{"compound": "rocksalt tin telluride", "space_group": "No. 225", "method": "DFT (PBEsol)", "formation enthalpy [eV per atom]": -0.28, "experiment": "formation enthalpy = -60.67 kJ/mol"}
{"compound": "Pd3Ni2", "space_group": "No. 15", "system": "u: 6.8, double counting: fixed, bands: pbesol, kelvin: 600", "method": "PBEsol+DMFT at 600 K with U = 6.8 eV and a fixed double counting", "spectral weight on magnetic ions normalised to the total at the poorer edge of the DMFT energy gap, assigned 0 if there is no gap or a broad band sets it [%]": 0.00}